DFT results

1. Pb diffusion along the coincidence interface of Rh(111) with Al-terminated α-Al2O3(0001), 3:1 lattice match, 30° rotation, strains of -2.2% and -2.2% in Al2O3: DFT (PBEsol) (remark: the same calculation in r2SCAN missed its lab check; an idealized interface; the cell's two interfaces act on each other across the thin layer) relative energy of substitutional Pb, referenced to the most stable Pb state there 0.00 eV, energy of the Pb_Rh–V_Rh pair relative to the most stable Pb state there 0.39 eV